First-principles data

LDA run on rock-salt SrO supercell with 2 of its 16 Sr atoms replaced by Ba, one quasi-random cell, stress-free, space group Fmmm, pseudocubic axes a ≤ b ≤ c (remark: the same calculation in PBEsol on the r2SCAN+rVV10 structure missed its lab check) finished: optical dielectric constant ε_opt (E ∥ a) = 3.94, ε_∞ (E ∥ b) = 3.94, electronic (ion-clamped) permittivity along c = 3.94
PBEsol run on perovskite CaTiO3 with 1 Ca replaced by Nd and 1 Ti by Al in a supercell of 8 formula units, one quasi-random cell, stress-free, space group P1, pseudocubic axes a ≤ b ≤ c (remark: the same calculation in PBEsol on the r2SCAN+rVV10 structure missed its lab check) finished: optical dielectric constant ε_opt (E ∥ a) = 5.91, ε_∞ (E ∥ b) = 5.95, electronic (ion-clamped) permittivity along c = 5.86
PBEsol on r²SCAN+rVV10 geometries run on perovskite BaTiO3 with 1 Ca for Ba and 1 Zr for Ti in 8 formula units, one quasi-random cell, stress-free, space group R3m, pseudocubic axes a ≤ b ≤ c (remark: this method missed its lab check) finished: optical dielectric constant ε_opt (E ∥ a) = 5.69, ε_∞ (E ∥ b) = 5.69, electronic (ion-clamped) permittivity along c = 5.69
PBEsol on r²SCAN+rVV10 geometries run on 8-formula-unit SrTiO3 perovskite supercell with 4 Ca substituted for Sr, one quasi-random cell, (111) film at +2% biaxial strain, space group P1, pseudocubic axes a ≤ b ≤ c (remark: this method missed its lab check) finished: optical dielectric constant ε_opt (E ∥ a) = 5.99, ε_∞ (E ∥ b) = 5.85, electronic (ion-clamped) permittivity along c = 5.41
PBEsol on r²SCAN+rVV10 geometries run on rock-salt CaO supercell with 2 of its 16 Ca atoms replaced by Mg, one quasi-random cell, stress-free, space group Fmmm, pseudocubic axes a ≤ b ≤ c (remark: this method missed its lab check) finished: optical dielectric constant ε_opt (E ∥ a) = 3.82, ε_∞ (E ∥ b) = 3.82, electronic (ion-clamped) permittivity along c = 3.82
PBEsol run on perovskite CaTiO3 with 1 K for Ca and 1 Ta for Ti in 8 formula units, one quasi-random cell, stress-free, space group P1, pseudocubic axes a ≤ b ≤ c (remark: the same calculation in PBEsol on the r2SCAN+rVV10 structure missed its lab check) finished: optical dielectric constant ε_opt (E ∥ a) = 6.07, ε_∞ (E ∥ b) = 5.96, electronic (ion-clamped) permittivity along c = 5.98
LDA run on anatase-type TiO2 doped with 1 Ti-site Nd and 1 O-site F per 16 formula units, lowest arrangement found, stress-free, space group P1, the ideal anatase cell's axes a ≤ b (remark: the same calculation in PBEsol on the r2SCAN+rVV10 structure missed its lab check) finished: optical dielectric constant ε_opt (E ∥ a) = 6.31, ε_∞ (E ∥ b) = 6.57, electronic (ion-clamped) permittivity along c = 5.97
LDA run on perovskite-phase KTaO3, (110) film at 0% biaxial strain, space group Pm-3m, pseudocubic axes a ≤ b (remark: the same calculation in PBEsol on the r2SCAN+rVV10 structure missed its lab check) finished: optical dielectric constant ε_opt (E ∥ a) = 5.48, ε_∞ (E ∥ b) = 5.48, electronic (ion-clamped) permittivity along c = 5.48
LDA run on perovskite-phase LaLuO3, (110) film at +2% biaxial strain, space group Pnma, pseudocubic axes a ≤ b (remark: the same calculation in PBEsol on the r2SCAN+rVV10 structure missed its lab check) finished: optical dielectric constant ε_opt (E ∥ a) = 4.71, ε_∞ (E ∥ b) = 4.71, electronic (ion-clamped) permittivity along c = 4.51
LDA run on (Y, Sb) co-doped anatase TiO2 (1 Y_Ti + 1 Sb_Ti in 16 f.u.), lowest arrangement found, stress-free, space group C2, the ideal anatase cell's axes a ≤ b (remark: the same calculation in PBEsol on the r2SCAN+rVV10 structure missed its lab check) finished: optical dielectric constant ε_opt (E ∥ a) = 6.38, ε_∞ (E ∥ b) = 6.38, electronic (ion-clamped) permittivity along c = 5.81
PBEsol run on Pb-doped Sr4Ti3O10 (Ruddlesden-Popper phase, 2 Sr replaced per 2 formula units), lowest arrangement found, stress-free, space group P1, the ideal Ruddlesden-Popper cell's axes a ≤ b (remark: the same calculation in PBEsol on the r2SCAN+rVV10 structure missed its lab check) finished: optical dielectric constant ε_opt (E ∥ a) = 6.38, ε_∞ (E ∥ b) = 6.22, electronic (ion-clamped) permittivity along c = 6.17
PBEsol run on rock-salt CaO supercell with 4 of its 16 Ca atoms replaced by Mg, one quasi-random cell, stress-free, space group Cm, pseudocubic axes a ≤ b ≤ c (remark: the same calculation in PBEsol on the r2SCAN+rVV10 structure missed its lab check) finished: optical dielectric constant ε_opt (E ∥ a) = 3.77, ε_∞ (E ∥ b) = 3.77, electronic (ion-clamped) permittivity along c = 3.78
PBEsol run on rock-salt SrO supercell with 4 of its 16 Sr atoms replaced by Mg, one quasi-random cell, stress-free, space group P1, pseudocubic axes a ≤ b ≤ c (remark: the same calculation in PBEsol on the r2SCAN+rVV10 structure missed its lab check) finished: optical dielectric constant ε_opt (E ∥ a) = 3.82, ε_∞ (E ∥ b) = 3.82, electronic (ion-clamped) permittivity along c = 3.83
LDA run on perovskite BaZrO3 with 1 Mg for Zr and 1 O vacancy in 8 formula units, lowest arrangement found, stress-free, space group Cm, pseudocubic axes a ≤ b ≤ c (remark: the same calculation in PBEsol on the r2SCAN+rVV10 structure missed its lab check) finished: optical dielectric constant ε_opt (E ∥ a) = 4.76, ε_∞ (E ∥ b) = 4.76, electronic (ion-clamped) permittivity along c = 4.76